## LiAl4O5(OH)3 (space group R3m)
r2SCAN results
net magnetization: 0.00 μ_B/atom

## MoB2S4 (space group P6_3/mmc)
r2SCAN+rVV10 results
net magnetization: 0.00 μ_B/atom

## Y2O2Te (space group P-3m1)
r2SCAN results
net magnetization: 0.00 μ_B/atom

## CoNi (space group Pmma)
r2SCAN results
net magnetization: 1.32 μ_B/atom
expt.: Co0.5Ni0.5 (alloy, Fm-3m): saturation moment per atom = 1.14 μB

## Mg8Cd2SeS9 (space group P3m1)
r2SCAN results
net magnetization: 0.00 μ_B/atom

## Hf(CN2)2 (space group C2/c)
r2SCAN+rVV10 results
net magnetization: 0.00 μ_B/atom

## CsZnP (space group I4/mmm)
HSE06 results
net magnetization: 0.00 μ_B/atom

## TiMo4N3 (space group P2_1/m)
r2SCAN results
net magnetization: 0.00 μ_B/atom

## CaNbO3 (space group Pnma)
r2SCAN results
remark: the magnetic order is undecided
net magnetization: 0.00 μ_B/atom

## CsSrI3 (space group Cmcm)
r2SCAN results
net magnetization: 0.00 μ_B/atom

## Ti2Sn6Ge2O5 (space group P2_1)
r2SCAN results
net magnetization: 0.00 μ_B/atom

## Pd2PtZnAl2 (space group Pmc2_1)
r2SCAN results
net magnetization: 0.00 μ_B/atom

## Mg2NiCuSnSb (space group R3m)
r2SCAN+rVV10 results
net magnetization: 0.00 μ_B/atom

## Ca2PbS3 (space group P-3m1)
r2SCAN+rVV10 results
net magnetization: 0.00 μ_B/atom

## LaAgMgTeO6 (space group P2_1)
r2SCAN results
net magnetization: 0.00 μ_B/atom

## Lu2GaSi (space group Amm2)
r2SCAN results
net magnetization: 0.00 μ_B/atom